Task: estimate the r2SCAN result for A-type gadolinium oxide (+1.6% uniaxial strain along [0001]).
Answer: net magnetic moment μ 2.80 μB/atom

Q: What does LAK give for CoAg (space group P-3m1)?
A: The net magnetic moment μ is 0.97 μB/atom.

Q: What does LDA (VWN) give for NiCl2 (space group Fm-3m)?
A: The net magnetic moment μ is 0.67 μB/atom.

Task: estimate the PBE+U result for rutile vanadium dioxide (at 3 GPa).
Answer: net magnetic moment μ 0.33 μB/atom

Task: estimate the PBE result for yttrium orthoferrite (space group R3c).
Answer: net magnetic moment μ 0.00 μB/atom

Q: What does r2SCAN give for Cu2Fe4V6O17 (space group Cm)?
A: The net magnetic moment μ is 0.77 μB/atom.

Q: What does PBEsol give for α-bismuth ferrite (-1.5% biaxial strain in the (0001) plane)?
A: The net magnetic moment μ is 0.00 μB/atom.
In experiments on BiFeO3 (perovskite), the saturation moment per atom is 0.01 μB (in a saturating field, 5 K, weak ferromagnetism of canted antiferromagnet, epitaxial film, SQUID magnetometry).

Q: What does revTPSS give for Fe3Ag3Se4 (space group Cm)?
A: The net magnetic moment μ is 1.05 μB/atom.

Task: estimate the RPBE result for FeRhPtAl (space group Pmmm).
Answer: net magnetic moment μ 0.95 μB/atom

Q: What does LAK give for BaCr2Bi2O (space group P4/mmm)?
A: The net magnetic moment μ is 1.00 μB/atom.

Q: What does PBEsol give for KMnSb (space group P4/nmm)?
A: The net magnetic moment μ is 0.00 μB/atom.

Q: What does PBE give for TaV3O8 (space group Cmmm) (-0.8% biaxial strain in the (100) plane)?
A: The net magnetic moment μ is 0.33 μB/atom.

Q: What does PBEsol give for La2FeTiO6 (space group Fm-3m)?
A: The net magnetic moment μ is 0.40 μB/atom.

Q: What does PBE give for CaLaRu2O6 (space group Fm-3m)?
A: The net magnetic moment μ is 0.28 μB/atom.

Task: estimate the PBEsol result for Fe2Pt (space group P-3m1).
Answer: net magnetic moment μ 1.93 μB/atom

Task: estimate the WC result for CoCu (space group P4/mmm).
Answer: net magnetic moment μ 0.84 μB/atom